| Crystal | Symmetry | Functional | Universal anisotropic index |
|---|---|---|---|
| LaFe4Si4 | I4/m, no. 87 | DFT-r2SCAN | 0.72 |
| LaAu2Ge2 | P4/nmm, no. 129 | DFT-r2SCAN | 0.61 |
| Cu3WTe4 | P-43m, no. 215 | r²SCAN+rVV10 | 0.90 |
| In3Ga8Al3 | Immm, no. 71 | DFT-r2SCAN | 0.65 |
| Mn2ZnGa2 | C2/m, no. 12 | DFT-r2SCAN | 2.9 |
| Ba2Ag4Sn3Bi | P-4m2, no. 115 | DFT-r2SCAN | 0.18 |
| SrYRh6B4 | Pmmm, no. 47 | DFT-r2SCAN | 0.02 |
| Sr2PdPt4Si3 | P-4m2, no. 115 | DFT-r2SCAN | 0.95 |
| Sc3Co2Cu | P4/mmm, no. 123 | DFT-r2SCAN | 0.14 |
| Ca2NiPt4Ga3 | P-4m2, no. 115 | DFT-r2SCAN | 0.23 |
| C14 Laves phase SmRu2 | - | DFT-r2SCAN | 0.34 |
| Zr2Ni3PtSi4 | P-4m2, no. 115 | DFT-r2SCAN | 0.20 |